DFT results

At the r2SCAN level, HfBe (No. 221) shows a density of 10.32 g/cm³, a decomposition energy ΔEd (compound minus competing phases) of 38 meV/atom, a cohesion energy of 5.19 eV atom⁻¹ and a DOS(EF) of 0.24 per eV per atom. At the r2SCAN+rVV10 level, YCuS2 (No. 62) shows a density of 4.39 g/cm³, a decomposition energy ΔEd (compound minus competing phases) of 19 meV/atom and a cohesion energy of 5.27 eV atom⁻¹. At the r2SCAN+D4 level, tellurium dioxide (TeO2) (No. 19) shows a density of 5.75 g/cm³ and a decomposition energy ΔEd (compound minus competing phases) of -60 meV/atom. Measurements on TeO2 (paratellurite, P41212) find a density of 6 g/cm³ (293 K). At the r2SCAN level, Nb2BN (Cmcm) shows a density of 7.92 g/cm³, a decomposition energy ΔEd (compound minus competing phases) of 30 meV/atom, a cohesion energy of 7.02 eV atom⁻¹ and a DOS(EF) of 0.26 per eV per atom. Experimentally, it has a density of 7.85 g/cm³ (orthorhombic, powder, X-ray density, nitrogen-deficient Nb2BN(1-x), X-ray diffraction). At the PBE level, Ni2Be3Si (No. 164) shows a density of 5.04 g/cm³, a decomposition energy ΔEd (compound minus competing phases) of 42 meV/atom, a cohesion energy of 4.55 eV atom⁻¹ and a DOS(EF) of 0.25 per eV per atom. According to r2SCAN, SrTi(BO3)2 (No. 148) has a density of 3.73 g/cm³, a decomposition energy ΔEd (compound minus competing phases) of 8 meV/atom and a cohesion energy of 6.64 eV atom⁻¹. At the r2SCAN level, FePt2Cu (No. 123) shows a density of 15.46 g/cm³, a cohesion energy of 5.29 eV atom⁻¹ and a DOS(EF) of 0.29 per eV per atom. In the lab, FePt2Cu (P4/mmm) shows a density of 15.6 g/cm³ (tulameenite, calculated from lattice constants, X-ray cell). According to r2SCAN, Ca(BrO3)2 (No. 43) has a density of 3.70 g/cm³, a decomposition energy ΔEd (compound minus competing phases) of 98 meV/atom and a cohesion energy of 3.11 eV atom⁻¹. At the PBE+U level, Ca4FeO5 (No. 12) shows a density of 3.68 g/cm³. According to r2SCAN, LiPaF6 (No. 225) has a density of 4.19 g/cm³, a decomposition energy ΔEd (compound minus competing phases) of 15 meV/atom and a cohesion energy of 5.48 eV atom⁻¹. According to PBE, Lu3Zn2F13 (No. 12) has a density of 3.85 g/cm³, a decomposition energy ΔEd (compound minus competing phases) of 33 meV/atom and a cohesion energy of 5.07 eV atom⁻¹. According to r2SCAN+rVV10, Co2O(SO4) (No. 141) has a density of 4.32 g/cm³. At the r2SCAN level, LiB2O2N (No. 9) shows a density of 3.06 g/cm³ and a cohesion energy of 6.08 eV atom⁻¹. At the r2SCAN+rVV10 level, cesium selenide (Cs2Se) (No. 164) shows a density of 4.13 g/cm³ and a cohesion energy of 2.61 eV atom⁻¹. When Cs2Se (phase not stated) is measured, the density is 4.39 g/cm³ (pycnometric) and the cohesive energy is 2.85 eV per atom (heats of formation). According to r2SCAN+rVV10, La3I7 (No. 147) has a density of 5.13 g/cm³, a decomposition energy ΔEd (compound minus competing phases) of 98 meV/atom, a cohesion energy of 3.89 eV atom⁻¹ and a DOS(EF) of 0.61 per eV per atom. According to r2SCAN, Mn2Hg15O3 (No. 12) has a density of 11.98 g/cm³, a cohesion energy of 1.56 eV atom⁻¹ and a DOS(EF) of 0.26 per eV per atom.